First-principles data

| compound | functional | volume [A^3/atom] |
|---|---|---|
| elpasolite Cs2KCuF6 | HSE12 | 18.2 |